Computed values

| compound | space group | case | method | adsorption energy of H by r2SCAN [eV] | adsorption energy of S by r2SCAN [eV] | adsorption energy of H less that of S by r2SCAN [eV] |
|---|---|---|---|---|---|---|
| Zr3TaFe8 | R3m | (0001) surface | r2SCAN | -0.82 | -3.57 | 2.75 |